DFT-r2SCAN predicts that a neutral vacant Li site in Li₇NbO₆ (R3) (9b lattice site, (x, y, z) = (0.02, 0.73, 0.56), Li-rich chemical potential limit) has a defect formation enthalpy ΔHf of 4.14 eV. r2SCAN with HSE06 band edges gives a vacant O site in La₂Si₂O₇ (C2/m) (2c site at fractional coordinates (0, 0, 0.5), growth optimized for forming this defect) (remark: further charges may be stable) a defect formation energy of the +2 charge state for EF at the valence band edge of -6.90 eV and a defect formation energy of the 0 charge state for EF at the valence band edge of 1.70 eV. DFT-HSE06 gives Li vacancy in Li2MgBr4 (Cmmm) (remark: further charges may be stable) a (+/−) level relative to the valence band maximum of 0.65 eV and a (+/−) level's depth below the conduction band minimum of 5.15 eV. DFT-r2SCAN predicts that a statistically disordered mixed crystal of In₀.₆₂₅Mn₀.₃₇₅N (P6₃mc) has an average magnitude of the local Mn spin moment (atomic spheres) of 3.08 μB. DFT-r2SCAN gives migration of the Mn interstitial in BN (F4̄3m) (zinc-blende, neutral charge state, unpaired electrons: 1) (remark: If the spin changes on the way, to 3 unpaired electrons, the barrier in r2SCAN could be as low as 1.60 eV; If the spin changes on the way, to 3 unpaired electrons, the barrier in HSE06 could be as low as 1.38 eV) a migration barrier for 3D percolation of 1.93 eV. DFT-r2SCAN gives the (100) facet of HoCu₄Cd (F4̄3m) (terminated by Ho over 2 Cu and, on the other side, terminated by 2 Cu over Cd) a mean surface energy γ of 1.60 J/m2 and a mean tensile surface stress averaged over in-plane directions of 1.6 N/m. DFT-r2SCAN predicts that the (001) facet of Cu₂V₆O₁₅ (P1̄) (terminated by Cu over Cu, 2 O and 2 O and, on the other side, terminated by 2 O over 2 V) has a mean surface energy γ of 0.89 J/m2 and a mean tensile surface stress averaged over in-plane directions of -0.8 N/m. DFT-r2SCAN predicts that a neutral Cr vacancy in ZrCrSi2 (Pbam) (site 8i at 0.08 0.75 0.25, Cr-rich) has an E_f (unrelaxed) of 1.90 eV and a change in net magnetic moment of 1.6 μB. DFT-r2SCAN gives the (101̄1) facet of IrAl₃ (P6₃/mmc) (terminated by Al over 2 Al) an outward displacement of the outermost Al atoms relative to the slab centre of -0.14 angstrom. DFT-r2SCAN gives the (210) surface of Y2Si2O7 (Pnma) (ending in O over O and O, from the bulk band edges) a CBM depth below vacuum of 2.09 eV. DFT-HSE06 predicts that H in an interstitial position in SrMgZnF₆ (P3̄1c) has a (+/−) level relative to the valence band maximum of 5.53 eV and a (+/−) level's depth below the conduction band minimum of 2.33 eV. DFT-HSE06 predicts that the (100) surface of Cu3V2O9(O2) (C2/m) (ending in 2 O over 4 Cu, from the bulk band edges) has a CBM depth below vacuum of 5.06 eV. DFT-r2SCAN gives the (010) facet of LaTaO₄ (Cmc2₁) (terminated by O over La, from the bulk band edges) a valence band maximum below the vacuum level of 6.45 eV. r2SCAN with HSE06 band edges predicts that interstitial S in Zn4BeS5 (I-4m2) has a zero-phonon transition energy for electron capture by the q = +1 defect of 2.64 eV, a relaxation energy E_rel (electron capture, initial charge +1) of 0.50 eV, an emission peak energy for radiative electron capture in charge state +1 of 2.13 eV and an emission FWHM at 300 K for electron capture in charge state +1 of 0.43 eV. r2SCAN+rVV10 predicts that the (101̄) facet of AuCrTe₄ (P2/m) (terminated by half a layer of Au over Te) has an atom-projected moment m of the Cr atoms closest to the surface of 3.10 μB. DFT-r2SCAN gives the (100) facet of Ta₄WMn (P4/mmm) (terminated by half a layer of Ta₂W over Ta₂Mn) a surface energy of 3.36 J/m2. r2SCAN with HSE06 band edges gives an In-for-Sn substitution in Sn₂O(SO₄) (P4̄2₁c) (8e site at (0.02, 0.29, 0.76), most favorable growth conditions for the defect) a defect formation energy of the +3 charge state for EF at the valence band edge of -2.11 eV, a defect formation energy of the +2 charge state for EF at the valence band edge of -0.78 eV, a defect formation energy of the +1 charge state for EF at the valence band edge of -0.21 eV, a defect formation energy of the 0 charge state for EF at the valence band edge of 1.81 eV and a defect formation energy of the -1 charge state for EF at the valence band edge of 3.50 eV. r2SCAN+U gives a neutral vacant Ti site in Sr₄MnTiO₈ (Cmmm) (Ti-rich conditions) a change in net magnetic moment of 2 μB. r2SCAN with HSE06 band edges predicts that a vacant O site in CaFe2O4-type MgAl₂O₄ (multiplicity 4, Wyckoff letter c, fractional position 0.09, 0.25, 0.57) (remark: further charges may be stable) has a (2+/+) level relative to the valence band maximum of 4.24 eV, a (2+/+) level's depth below the conduction band minimum of 2.89 eV, a (+/0) level relative to the valence band maximum of 4.46 eV and a (+/0) level's depth below the conduction band minimum of 2.67 eV. r2SCAN with HSE06 band edges gives a vacant Ca site in Ca₂NbN₃ (C2/c) (at the defect's most favorable μ limit) a defect formation energy E^f for a mid-gap Fermi level of 2.34 eV. DFT-r2SCAN predicts that a dilute Mn solute in FeNi8 (I4/mmm) (remark: it replaces Fe; with a chemical potential of -0.54 eV for the replaced atom) has an enthalpy of solution from the pure element of -0.75 eV. DFT-r2SCAN predicts that the (101) facet of PdSn (Pnma) (terminated by Sn over Pd₂Sn) has an outward displacement of the outermost Sn atoms relative to the slab centre of -0.11 angstrom. DFT-r2SCAN gives a single selenium impurity atom in VNiP (Pnma) (remark: it replaces P) a ΔH_soln (at solute saturation) of 1.54 eV and a volume change of the host lattice of 6.2 Å³ per solute atom. r2SCAN with HSE06 band edges predicts that an Al-for-Zn substitution in ZnGa₂O₄ (Imma) (at the defect's most favorable μ limit) has a defect formation energy E^f for a mid-gap Fermi level of -1.28 eV.